We ran r2SCAN with a full core hole on an O atom (neighbours Ga at 1.87 Å (which has 3 O), Zn at 2.04 Å (4 O), In at 2.18 Å (5 O), In at 2.29 Å (6 O); 3.25 Å from the defect) at an O vacancy (charge 0; the missing O was bonded to 1 In and 2 Ga; nearest metals Ga at 1.7 Å, In at 2.0 Å, Ga at 2.1 Å, Ga at 3.0 Å and Zn at 3.3 Å) in amorphous InGaZnO4 (cooled at 270 K/ps) (1 eV broadening, energy scale calibrated to ZnO's measured peak) (remark: not checked against measurements; a learned potential made the glass) and found that its O K-edge XAS peak cross-section (1st of 3 peaks) is 0.65 Mb, its O K-edge XANES peak height (absolute cross section, 2nd of 3 peaks) is 0.91 Mb and its O K-edge NEXAFS cross section at the 3rd of 3 maxima is 0.91 Mb.